Simulation summary

Crystal, Method, Decimal logarithm of the specific contact resistivity in ohm cm²
"wide sample 1 of the contact of amorphous Ti0.50Si0.50 on silicon with Si replaced by Ga at plane 3, site 1 (4 Si neighbours)", "a tunnelling model on HSE06 (VASP, unrelaxed)", -8.43
Si/amorphous Ti0.62Si0.38 interface (sample 1) with Al in place of Si at site 3 of layer 2 (neighboring atoms: 1 Ti and 4 Si), a tunnelling model on HSE06 with spin–orbit coupling, -8.99